Simulation summary

* rhodium (Rh) (space group Fm-3m, cubic), freestanding (110) thin film (t = 0.67 nm), 5 atomic planes, ordered array of 9.8 F adatoms per nm² on the upper surface, at 300 K, current flow in the [1-10] direction: PBEsol on rescaled r2SCAN geometries (remark: not checked against measurements; functionals differ widely on its moments) ballistic-limit G/W 14.7 G₀/nm, ballistic Landauer conductance per cross-sectional area G/A 1.70 ×10¹⁵ S/m², ballistic conductance per unit area relative to bulk 0.730, conductivity ratio σ/σ_bulk assuming equal, constant relaxation times 0.437, G_bal/G_bal,clean along the same crystal direction 0.913
* IrSi (space group Pnma), free-standing 0.63 nm thick (001) film, 8 atomic layers, both faces Si-terminated and cut 0.89 Å above the next Ir layer, 300 K, current along [100]: PBEsol on rescaled r2SCAN geometries (remark: not checked against measurements) ballistic conductance per unit width at E − E_F = -0.2 eV 3.60 G₀/nm, ballistic conductance per unit width at E − E_F = -0.1 eV 2.36 G₀/nm, ballistic conductance per unit width at E − E_F = +0.1 eV 1.82 G₀/nm, ballistic conductance per unit width at E − E_F = +0.2 eV 1.61 G₀/nm
* copper dialuminide (CuAl2) (space group I4/mcm, tetragonal), freestanding (101) thin film (t = 3 nm), [1-1-1] transport at 300 K, 48 atomic layers, two Al-terminated surfaces with an as-cut outer Al–Cu interlayer distance of 0.34 Å: r2SCAN (remark: not checked against measurements) ballistic conductance per unit width at E − E_F = -0.2 eV 22.3 G₀/nm, ballistic conductance per unit width at E − E_F = -0.1 eV 22.3 G₀/nm, ballistic conductance per unit width at E − E_F = +0.1 eV 21.2 G₀/nm, ballistic conductance per unit width at E − E_F = +0.2 eV 21.9 G₀/nm
* gold (Au) (space group Fm-3m, cubic), freestanding (100) thin film (t = 1.86 nm), thickness 9 ML, temperature 300 K, current direction [001]: r2SCAN (remark: not checked against measurements) ballistic conductance per unit width at E − E_F = -0.2 eV 19.6 G₀/nm, ballistic conductance per unit width at E − E_F = -0.1 eV 19.4 G₀/nm, ballistic conductance per unit width at E − E_F = +0.1 eV 19.6 G₀/nm, ballistic conductance per unit width at E − E_F = +0.2 eV 20.4 G₀/nm
* Cu3Al (space group Pmmn), free-standing 0.21 nm thick (100) film, with the a axis shorter than b, 1 atomic layer, 300 K, current along [010]: PBEsol on rescaled r2SCAN geometries (remark: not checked against measurements) ballistic conductance per unit width at E − E_F = -0.2 eV 4.27 G₀/nm, ballistic conductance per unit width at E − E_F = -0.1 eV 3.97 G₀/nm, ballistic conductance per unit width at E − E_F = +0.1 eV 3.50 G₀/nm, ballistic conductance per unit width at E − E_F = +0.2 eV 3.34 G₀/nm
* nickel monoaluminide (NiAl) (space group Pm-3m, cubic), freestanding (100) thin film (t = 3 nm), conduction along [010] at 300 K, 21 layers of atoms, each face ending in aluminum: RPBE on rescaled r2SCAN geometries (remark: not checked against measurements) ballistic conductance per unit width at E − E_F = -0.2 eV 38.0 G₀/nm, ballistic conductance per unit width at E − E_F = -0.1 eV 37.8 G₀/nm, ballistic conductance per unit width at E − E_F = +0.1 eV 38.5 G₀/nm, ballistic conductance per unit width at E − E_F = +0.2 eV 38.0 G₀/nm
* molybdenum phosphide (MoP) (space group P-6m2, hexagonal), freestanding (0001) thin film (t = 1.75 nm), conduction along [1-100] at 300 K, 11 layers of atoms, each face ending in phosphorus: RPBE on rescaled r2SCAN geometries (remark: not checked against measurements) ballistic conductance per unit width at E − E_F = -0.2 eV 8.94 G₀/nm, ballistic conductance per unit width at E − E_F = -0.1 eV 9.53 G₀/nm, ballistic conductance per unit width at E − E_F = +0.1 eV 14.0 G₀/nm, ballistic conductance per unit width at E − E_F = +0.2 eV 12.6 G₀/nm
* RuSi (space group Pm-3m), free-standing 1.09 nm thick (111) film, 13 atomic layers, both faces Si-terminated, 300 K, current along [1-21]: RPBE on rescaled r2SCAN geometries (remark: not checked against measurements) ballistic conductance per unit width at E − E_F = -0.2 eV 8.99 G₀/nm, ballistic conductance per unit width at E − E_F = -0.1 eV 8.03 G₀/nm, ballistic conductance per unit width at E − E_F = +0.1 eV 7.19 G₀/nm, ballistic conductance per unit width at E − E_F = +0.2 eV 6.49 G₀/nm